DFT-HSE06 gives Mg3Be2N3F (#11) a high-frequency relative permittivity of 3.87 and a lowest optical phonon frequency at Γ of 124 cm⁻¹.

HSEsol gives NaCaBrCl4 (#62) a high-frequency relative permittivity of 2.80, a lowest optical phonon frequency at Γ of 18 cm⁻¹ and a highest zone-centre phonon wavenumber with the longitudinal-optical (LO) correction of 333 cm⁻¹.

HSEsol gives CsCuZnTiS4 (P2) a high-frequency relative permittivity of 3.91, a lowest optical phonon frequency at Γ of 42 cm⁻¹ and a highest zone-centre phonon wavenumber with the longitudinal-optical (LO) correction of 488 cm⁻¹.

r2SCANh gives Bi2Ti2O7 (#92) a high-frequency relative permittivity of 6.14, a lowest optical phonon frequency at Γ of -53 cm⁻¹ and a highest zone-centre phonon wavenumber with the longitudinal-optical (LO) correction of 807 cm⁻¹.

DFT-r2SCAN predicts that LiSrAsO4 (#159) has a high-frequency relative permittivity of 2.84, a lowest optical phonon frequency at Γ of 72 cm⁻¹, a highest zone-centre phonon wavenumber with the longitudinal-optical (LO) correction of 909 cm⁻¹ and a mean polar phonon frequency of 179 cm⁻¹.

DFT-r2SCAN gives TmY7Ac8O24 (#2) a high-frequency relative permittivity of 4.13, a lowest optical phonon frequency at Γ of 61 cm⁻¹, a highest zone-centre phonon wavenumber with the longitudinal-optical (LO) correction of 615 cm⁻¹ and a mean polar phonon frequency of 114 cm⁻¹.

HSE06, on the structure from r2SCAN+U predicts that MnTiSiO5 (#15) has a high-frequency relative permittivity of 4.09.

HSEsol gives LaSc3C3 (R3c) a high-frequency relative permittivity of 15.15, a lowest optical phonon frequency at Γ of 84 cm⁻¹ and a highest zone-centre phonon wavenumber with the longitudinal-optical (LO) correction of 636 cm⁻¹.